Simulation summary

tetragonal YRhInAl<sub>4</sub> (P4/mmm) by SevenNet-l3i5 (machine-learned potential) → volume per atom 19.1 Å3/atom
tetragonal Si<sub>5</sub>C<sub>3</sub>Ge<sub>2</sub> (I-4m2) by PET-OMAD-S (machine-learned potential) → E<sub>f</sub> 0.15 eV atom⁻¹
trigonal Co<sub>2</sub>SnGe<sub>2</sub> (P-3m1) by LDA → DOS within ~0.2 eV of E<sub>F</sub> 0.547 states/eV per atom
rhombohedral GeSi<sub>13</sub> (R3m) by GGA-PBEsol (remark: without LO-TO splitting) → maximum zone-center phonon frequency (no LO-TO splitting) 505 cm⁻¹